DFT results

compound, system, functional, C–O distance to the 2 nearest O neighbors [Å], spring constant along the C–O axis for each of the 2 nearest O atoms [eV/Å²], distance between C and its 3rd closest O neighbor [Å], C–O bond-stretching force constant k (3rd closest O atom) [eV/Å²], d(C–In) to the closest In atom [Å], spring constant for stretching between carbon and the closest indium atom [eV/Å²]
bixbyite In2O3, "interstitial C, charge state +4", r2SCAN, 1.28, 37.0, 1.29, 35.1, 2.62, 6.2